HfAlC2 (space group P4/mmm) / RPA@r2SCAN / E_form -0.15 eV per atom
lithium silver bismuth bromide Li2AgBiBr6 (space group R3), +3% biaxial (0001) strain at constant perpendicular cell length / DFT (PBEsol) (remark: without LO-TO splitting) / highest phonon wavenumber at q = 0 (without LO–TO splitting) 205 cm-1
Ti2CuZn intermetallic (space group I4/mmm) / WC / DOS near E_F (about ±0.2 eV) 1.184 states/eV per atom / Fermi-surface average of v_F 3.446 10⁵ m/s
calcium manganese arsenide CaMnAs (space group P4/nmm) / HSE06+D3(BJ) (remark: doubtful) / C44 45.29 GPa / polycrystalline Poisson's ratio ν (Hill average) 0.194
HfW intermetallic (space group P4/nmm) / DFT (PBEsol) / basal-plane ρλ 5.772 10⁻¹⁶ Ω m² / ρ_0λ along c 13.62 10⁻¹⁶ Ω m²
Al4CdAs4Te (space group R3m) / DFT (r2SCAN) / average electron effective mass 0.34 m_e
Ag2SiS3 (space group Cc), -3% uniaxial strain along [010] / DFT (PBEsol) (remark: doubtful) / average high-frequency dielectric constant 7.703 / direction-averaged n(0) 2.776
MgHfCoGa intermetallic (space group F-43m), in the MgHfRhGa lattice / PBEsol+SOC / net magnetization 0.12 μB per atom
BaLaAg2Zn2 intermetallic (space group P-3m1) / DFT (r2SCAN) / ρ_0λ along c 41.95 10⁻¹⁶ Ω m²
PdNiSn4 intermetallic (space group P4/mmm), at 6 gigapascals / PET-OMat-S (machine-learned potential) / lowest q = 0 optical phonon frequency ν_opt (minus sign if imaginary) 69.18 cm-1
Mg2PtZn (space group P4/mmm) / WC (remark: doubtful) / Fermi-surface average of v_F 10.48 10⁵ m/s
francium strontium fluoride FrSr2F5 (space group I4/mmm) / hybrid DFT (HSE06) / mean atomic volume 21.3 Å3/atom